Computed values

Task: estimate the HISS result for MnAl3 [Fmmm].
Answer: electronic density of states near the Fermi level (within about 0.4 eV) 0.339 states/eV per atom, spin polarisation in the vicinity of the Fermi level -8.91 % and maximum local spin moment 4.201 μB

Task: estimate the HSE06 result for Ba2CaSnTe4 [P2/m].
Answer: mean atomic volume 37.9 Å³ per atom

Q: What does r2SCAN+D3(BJ) give for Sn replacing In in Mg2CuInSe4 [Cm] (1-in-6 replacement) (remark: doubtful: the moment doesn't fit the electron count, so bands are partly filled on this k-mesh)?
A: The net spin magnetic moment per cell is 0.706 μB and the maximum local spin moment is 0.107 μB.

Task: estimate the PET-OMAD-S (machine-learned potential) result for Zn replacing Al (next to 5 As and 1 P) in GaAl6P3As4 [C2/m] (1-in-18 replacement).
Answer: substitutional energy 0.66 eV

Q: What does LDA give for AgGaOS [P21/c]?
A: The reciprocal of the direction-averaged inverse hole effective mass is 1.067 m0.

Task: estimate the r2SCAN+SOC result for the (010) surface of Ru3GaAl2 [Cmmm] (19.0 Å film).
Answer: electronic density of states near the Fermi level (within about 0.2 eV) 0.866 states/eV per atom

Task: estimate the AM05 result for Te replacing As in In2Ga5As2Sb5 [Imm2] (1-in-4 replacement) (remark: doubtful: it includes the strain energy of another functional's geometry).
Answer: substitutional energy 0.25 eV

Task: estimate the HSE06 result for the (100) face of CsAc2F7 [Cmmm] (15.5 Å thick layer).
Answer: calculated energy gap 7.44 eV